{"formula": "LaMgIn", "sg": "P63/mmc", "case": "(10-10) surface", "xc": "r2SCAN", "surface energy [J/m²]": 0.9}